| Crystal | Symmetry | Case | Theory | Remark | Activation energy for migration under hydrostatic strain, volume change -1.5% [eV] | Activation energy for migration under hydrostatic strain, volume change +1.5% [eV] | Lowest migration barrier over all orientations under -2% biaxial strain in the (001) plane [eV] | Lowest migration barrier over all orientations under +2% biaxial strain in the (001) plane [eV] | E_m under [100] uniaxial stress at -1% strain (most favourable orientation) [eV] | E_m under [100] uniaxial stress at +1% strain (most favourable orientation) [eV] |
|---|---|---|---|---|---|---|---|---|---|---|
| fluorite-type CoSi2 | Fm-3m | Ge migration by the vacancy mechanism, path: the lowest for long-range travel, on Si's site, paired with a vacancy of Si | PBEsol | a rival form or path lies close; not checked against measurements | 1.746 | 1.666 | 1.604 | 1.502 | 1.665 | 1.667 |